YIn2GaO6 [#146], neutral gallium interstitial (Ga_i), 40-atom simulation cell, with respect to the elemental phases
functional: PET-OMat-S (machine-learned potential)
defect formation energy: 3.3 eV

GaAl2P2As [P3m1], neutral Ga-on-As antisite, 24-atom cell, from the pure elements
functional: GGA-PBEsol
remark: doubtful
defect formation energy: 1.9 eV

Zn3S2Se [P3m1], neutral Se vacancy (site 2 of 2), 36-atom cell, from the pure elements
functional: PET-MAD-S 1.6 (machine-learned potential)
defect formation energy: 3.8 eV

GeSi5 [#164], neutral germanium antisite on the silicon site (Ge_Si) (site 1 of 5), 48-atom supercell, Ge-rich conditions
functional: DFT-LDA
remark: doubtful: it includes the strain energy of another functional's geometry
defect formation energy: 0.0 eV

HfRe2 [#194], neutral missing rhenium atom (V_Re) (site 1 of 2), 36-atom supercell, Re-rich conditions
functional: r²SCAN
defect formation energy: 3.5 eV

chalcopyrite ZnSiAs2 [I-42d], neutral Li interstitial, 32-atom cell, from the pure elements
functional: GGA-PBE
remark: doubtful: it includes the strain energy of another functional's geometry
defect formation energy: 0.7 eV

Bi4Sb2Te5Se [P3m1], neutral Sb-on-Bi antisite (site 3 of 4), 36-atom cell, from the pure elements
functional: SevenNet-0+D3(BJ) (machine-learned potential)
defect formation energy: 0.3 eV

GaBS2 [#187], neutral missing gallium atom (V_Ga), 32-atom simulation cell, with respect to the elemental phases
functional: MACE-MPA-0 (machine-learned potential)
remark: doubtful: it includes the strain energy of another functional's geometry
defect formation energy: 2.8 eV

ordered Sn0.5Si0.5O2 [#113], neutral missing tin atom (V_Sn), 24-atom simulation cell, with respect to the elemental phases
functional: PBEsol+D3
remark: doubtful: it includes the strain energy of another functional's geometry
defect formation energy: 9.8 eV

La2TiMoN4 [#187], neutral carbon at an interstitial site (C_i), 32-atom simulation cell, with respect to the elemental phases
functional: GGA-PBEsol
defect formation energy: 3.2 eV

manganese phosphide [#62], neutral manganese antisite on the phosphorus site (Mn_P), 32-atom supercell, P-rich conditions
functional: GGA-PBEsol
remark: doubtful
defect formation energy: 4.3 eV

ordered Hf0.5Zr0.5GeO4 [#82], neutral copper at an interstitial site (Cu_i), 24-atom simulation cell, with respect to the elemental phases
functional: BLYP
remark: doubtful: it includes the strain energy of another functional's geometry
defect formation energy: 6.0 eV